Computed values

Crystal & System & Theory & Remark & Result \\
\hline
sinoite (Si$_{2}$N$_{2}$O) & vacancy–F defect pair (VSi–FO), charge -3, C1 symmetry, atom: the defect's F, with 1 Si as neighbours & RPBE at r2SCAN's lattice & - & highest single-atom vibrational wavenumber with all other atoms frozen 696 cm-1 \\
the gas-phase reaction Mo(NtBu)2(NMe2)2 + H2 → Mo(NtBu)2H(NMe2) + HNMe2 & - & transition-state theory on ωB97M(2)//PBE0-D3(BJ) & not checked against measurements & log10(k$_{obs}$/s⁻¹) under pseudo-first-order conditions, 100 Pa co-reactant, 200 °C -9.8; log10(k$_{obs}$/s⁻¹) under pseudo-first-order conditions, 100 Pa co-reactant, 300 °C -7.5; log10(k$_{obs}$/s⁻¹) under pseudo-first-order conditions, 100 Pa co-reactant, 400 °C -5.8 \\
Ir(hfac)(CO)2 adsorbed on Ir(211) & hfac: hexafluoroacetylacetonate & detailed balance with unit sticking on rev-vdW-DF2 & this method missed its lab check on binding energies; some starts fell apart, so it may be short-lived & log10 k$_{des}$(200 °C) in s⁻¹ -26.5; log10 k$_{des}$(300 °C) in s⁻¹ -18.7; log10 k$_{des}$(400 °C) in s⁻¹ -13.3 \\
a-Al$_{2}$O$_{3}$-coated a-InGaZnO$_{4}$ & added N atom (bonded to 1 Al at 1.78 Å, 1 Ga at 1.89 Å and 1 In at 2.12 Å; 0.1 Å into the amorphous InGaZnO4 from the interface) at an O vacancy with added N (charge -1; 0.1 Å into the amorphous InGaZnO4 from the interface) in a stack & r2SCAN ΔSCF on HSE06 geometries & atoms' shifts narrowly missed their lab check; one small model of the interface; includes a wider rearrangement of the stack & N 1s core-level binding energy referenced to the a-InGaZnO$_{4}$ VBM (calibrated against one experimental line) 393.76 eV \\
a-Al$_{2}$O$_{3}$ (7.2 OH/nm²) & reaction O-[C3H9Si]* + MoCl5 → O-MoCl4* + [C3H9Si]Cl at a full inhibitor layer of (dimethylamino)trimethylsilane (bound by SiMe3(NMe2) + H* → SiC3H9* + C2H7N; 2.7 per nm²), less one molecule per cell,, 1.11 nm² supercell, gas pressure 10 Pa & transition-state theory on HSE06-D3(BJ)//r2SCAN+rVV10 & not checked against measurements; one patch of a glass that a learned potential made; the slab has a lower form; with estimated vibrations & log10 of the forward rate constant from the adsorbed state (s⁻¹) at 400 °C 1.2 \\
a-InGaZnO$_{4}$ (6.9 OH/nm²) & C atom (in C2H6GaO; bonded to 3 H and C) of the adsorbed product of the step O-GaEt2* + H2O → O-GaEt(OH)* + C2H6 (earlier: GaEt3 binds at O-H and loses Et as C2H6), coverage = 0.86/nm2 & r2SCAN ΔSCF on r2SCAN+rVV10 geometries & not checked against measurements; one small patch, and a learned potential made the glass; the surface is metastable, as it has a lower form; the product may have lower forms & C 1s XPS chemical shift vs. C bonded to 3 H and one C in gaseous TEGa -0.22 eV; initial-state part of the C 1s shift (relative to C bonded to 3 H and C in gaseous GaEt3) 0.47 eV; final-state (screening) part of the C 1s shift (relative to C bonded to 3 H and C in gaseous GaEt3) -0.69 eV \\
the C11b MoSi2(110) / one sheet of h-BN / C11b MoSi2(110) junction & listed from the bottom up, matched at 1:3:1 surface cells, strained by up to 2.2%, close-packed rows parallel, taking the sheet's zigzag rows & r2SCAN+rVV10 & an idealized interface & net areal charge density σ$_{Bader}$ of the lower MoSi$_{2}$ 0.8 e/nm²; net Bader charge per area of the h-BN -1.5 e/nm²; net Bader charge per unit area of the upper MoSi$_{2}$ 0.8 e/nm² \\
MoSe$_{2}$ (3 ML, layer sequence AbA BcB AbA) & site order bottom to top, uppercase = anion, E$_{ext}$ = D/ε0 along +z (up), fixed ions & HSE06 on r2SCAN+rVV10 geometries & not checked against measurements & area-normalized OOP electronic polarizability over ε_0 (slope of the potential step ΔV vs. applied field) 16.59 Å \\